DFT results

When a neutral O vacancy (site 1 of 3) in hexagonal LiMnBO3 (36-site supercell) is calculated with PBEsol+DMFT (remark: not the ground state), the largest persistent d-electron local moment in the paramagnet is 4.851 μ_B and the highest instantaneous on-site magnetic moment of the d electrons is 4.866 μ_B.

When hexagonal Cr4AuGaC2 (P-6m2, hexagonal) is calculated with PBEsol+DMFT, the largest persistent d-electron local moment in the paramagnet is 0.566 μ_B and the highest instantaneous on-site magnetic moment of the d electrons is 2.029 μ_B.